Calculated properties

| Compound | Space group | Method | Atomic volume [A^3/atom] |
|---|---|---|---|
| tetragonal Co5 Fe4 | #139 | HSE06 hybrid DFT | 12 |
| monoclinic Al2 In4 N1 Sb5 | #6 | MACE-MPA-0 (machine-learned potential) | 30 |